Calculated properties

We ran DFT (r2SCAN) on Heusler TaCo$_{2}$Al and found that its ΔH$_{f}$ is -0.51 eV/atom.
When ZrPtPdIn (Imm2) is calculated with DFT (r2SCAN), the lattice parameter along the a axis is 4.664 Å, the lattice constant b is 4.659 Å, the unit-cell parameter c is 6.594 Å, the density is 11.77 g/cm³, the mean nearest-neighbour (NN) spacing is 2.852 Å and the average distance from Zr to its 8 nearest neighbors is 2.855 Å.